Calculated properties

crystal  system  theory  Zr-F bond length (bond that breaks during the reaction) [angstrom]  Mayer bond order for the zirconium–fluorine bond that undergoes cleavage in the reaction  B-Cl bond length (bond that breaks during the reaction) [angstrom]  Mayer bond order for the boron–chlorine bond that undergoes cleavage in the reaction  d(Zr–Cl) for the bond formed by the reaction [angstrom]  bond order (Mayer) of the Zr–Cl bond formed on going from reactants to products
intermediate in the gas-phase formation of ZrClF₃ and BCl₂F from ZrF₄ and BCl₃ via ligand exchange  2S+1 = 1, both reactant-side and product-side bonds present  ωB97X-D3(BJ)  2.33  0.21  1.90  0.91  2.69  0.44